Calculations on a Li-for-Mg substitution (LiMg) in periclase (magnesium oxide) (total magnetic moment 1 μB for q = 0 and 0 μB for q = -1) with HSE (remark: such energies were too low in their lab check) yield a vertical emission energy if radiative (electron capture at charge 0) of 4.99 eV and a vertical photoionization energy (hole release from charge 0) of 1.55 eV.
With LC-ωPBE-D3(BJ)/SMD//B3LYP-D4 with no outer waters, we obtain for the aqueous conversion of [Cu(C6H5N3)2(H2O)4]²⁺ (octahedral, doublet, ligand bound by 2 ring N, protonated at ring N ×2) to [Cu(C6H5N3)2(H2O)3]²⁺ (square pyramidal, doublet, ligand bound by 2 ring N, protonated at ring N ×2) (balanced by liquid water; ligand, in any protonation state: benzotriazole) (remark: not checked against measurements) a standard Gibbs energy change at 25 °C of -3.3 kJ/mol.